First-principles data

At the r2SCAN+rVV10 level, Ta16S33 in R3m shows a volumetric mass density of 6.57 g/cm^3, an energy above the lowest-energy combination of other phases of 43 meV atom⁻¹, a cohesive energy per atom of 5.94 eV/atom and an electronic density of states at the Fermi level N(E_F) of 0.35 per eV per atom.
At the r2SCAN level, La5Ni3Ga2Si3BrF in R3m shows a volumetric mass density of 5.94 g/cm^3, an energy above the lowest-energy combination of other phases of 48 meV atom⁻¹, a cohesive energy per atom of 4.91 eV/atom and an electronic density of states at the Fermi level N(E_F) of 0.59 per eV per atom.
At the HSE06 level, Nd2GaAlO6 in P21/c shows a volumetric mass density of 7.22 g/cm^3 and an energy above the lowest-energy combination of other phases of 17 meV atom⁻¹.
According to r2SCAN, ZrCo4Cd in F-43m has a volumetric mass density of 8.84 g/cm^3, a cohesive energy per atom of 4.39 eV/atom and an electronic density of states at the Fermi level N(E_F) of 1.133 per eV per atom.
At the r2SCAN+rVV10 level, Cs3Mg3CH3Br8 in Ama2 shows a volumetric mass density of 3.97 g/cm^3, an energy above the lowest-energy combination of other phases of 19 meV atom⁻¹ and a cohesive energy per atom of 3.39 eV/atom.
At the r2SCAN+U level, TlV15F48 in P-1 shows a volumetric mass density of 3.86 g/cm^3 and an energy above the lowest-energy combination of other phases of 18 meV atom⁻¹.
At the r2SCAN level, W2MoSn in P4/nmm shows a volumetric mass density of 13.91 g/cm^3, an energy above the lowest-energy combination of other phases of 163 meV atom⁻¹, a cohesive energy per atom of 6.05 eV/atom and an electronic density of states at the Fermi level N(E_F) of 0.37 per eV per atom.
At the r2SCAN level, Y4AgSi3As2 in R-3m shows a volumetric mass density of 5.29 g/cm^3, an energy above the lowest-energy combination of other phases of 18 meV atom⁻¹, a cohesive energy per atom of 5.02 eV/atom and an electronic density of states at the Fermi level N(E_F) of 0.33 per eV per atom.
According to r2SCAN, Mn2ThU7N16 in P4/mmm has a volumetric mass density of 11.59 g/cm^3, an energy above the lowest-energy combination of other phases of 28 meV atom⁻¹, a cohesive energy per atom of 6.37 eV/atom and an electronic density of states at the Fermi level N(E_F) of 0.35 per eV per atom.
According to r2SCAN, Hf5In2B8 in P-3m1 has a volumetric mass density of 10.79 g/cm^3, an energy above the lowest-energy combination of other phases of 44 meV atom⁻¹, a cohesive energy per atom of 6.61 eV/atom and an electronic density of states at the Fermi level N(E_F) of 0.33 per eV per atom.
At the r2SCAN+rVV10 level, ZnCl2 in P4_2/mnm shows a volumetric mass density of 3.66 g/cm^3, an energy above the lowest-energy combination of other phases of 60 meV atom⁻¹ and a cohesive energy per atom of 2.80 eV/atom. In experiments on ZnCl2 (phase not stated), the density is 2.91 g/cm³ (specific gravity) and the cohesive energy is 2.67 eV per atom.
According to r2SCAN, IrCu2Zn in P4/mmm has a volumetric mass density of 12.68 g/cm^3, an energy above the lowest-energy combination of other phases of 15 meV atom⁻¹, a cohesive energy per atom of 4.19 eV/atom and an electronic density of states at the Fermi level N(E_F) of 0.47 per eV per atom.
At the r2SCAN level, VRuBe2 in I4/mmm shows a volumetric mass density of 6.48 g/cm^3, a cohesive energy per atom of 4.84 eV/atom and an electronic density of states at the Fermi level N(E_F) of 0.41 per eV per atom.
According to r2SCAN, V3O7 in I4/mmm has a volumetric mass density of 3.80 g/cm^3, an energy above the lowest-energy combination of other phases of 5 meV atom⁻¹, a cohesive energy per atom of 5.92 eV/atom and an electronic density of states at the Fermi level N(E_F) of 0.11 per eV per atom. When V3O7 (C2/c) is measured, the density is 3.46 g/cm³ (single crystal, macroscopic density).
According to PBEsol, ScZr5GeN2Te in Pmmn has a volumetric mass density of 7.12 g/cm^3, an energy above the lowest-energy combination of other phases of 30 meV atom⁻¹ and an electronic density of states at the Fermi level N(E_F) of 0.39 per eV per atom.
According to PBEsol, LuMn26Co27 in Pm-3m has a volumetric mass density of 8.71 g/cm^3 and an electronic density of states at the Fermi level N(E_F) of 0.87 per eV per atom.
According to r2SCAN, ordered In0.25Al0.75N in Cm has a volumetric mass density of 4.51 g/cm^3, an energy above the lowest-energy combination of other phases of 86 meV atom⁻¹ and a cohesive energy per atom of 5.21 eV/atom.
At the r2SCAN level, Ta2Ru3Cd4 in I4/mmm shows a volumetric mass density of 11.47 g/cm^3, a cohesive energy per atom of 4.55 eV/atom and an electronic density of states at the Fermi level N(E_F) of 0.404 per eV per atom.
According to r2SCAN+rVV10, Sn4As3 in R-3m has a volumetric mass density of 6.66 g/cm^3, a cohesive energy per atom of 3.38 eV/atom and an electronic density of states at the Fermi level N(E_F) of 0.256 per eV per atom.
At the HSEsol level, Cs16TlAg8Bi7Cl48 in Fm-3m shows a volumetric mass density of 4.33 g/cm^3 and an energy above the lowest-energy combination of other phases of -1 meV atom⁻¹.
According to r2SCAN, Co2Ge3 in P-3m1 has a volumetric mass density of 8.22 g/cm^3, an energy above the lowest-energy combination of other phases of 145 meV atom⁻¹, a cohesive energy per atom of 4.16 eV/atom and an electronic density of states at the Fermi level N(E_F) of 0.51 per eV per atom.
At the r2SCAN level, Ti3Cu2C2 in R-3m shows a volumetric mass density of 5.75 g/cm^3, an energy above the lowest-energy combination of other phases of 102 meV atom⁻¹, a cohesive energy per atom of 5.85 eV/atom and an electronic density of states at the Fermi level N(E_F) of 0.36 per eV per atom.
According to r2SCAN+rVV10, As2TeSe2 in C2/m has a volumetric mass density of 5.55 g/cm^3, an energy above the lowest-energy combination of other phases of 2 meV atom⁻¹ and a cohesive energy per atom of 2.90 eV/atom.
According to r2SCAN, ordered Sn0.5Ge0.5F4 in C2/m has a volumetric mass density of 4.33 g/cm^3, an energy above the lowest-energy combination of other phases of 9 meV atom⁻¹ and a cohesive energy per atom of 3.98 eV/atom.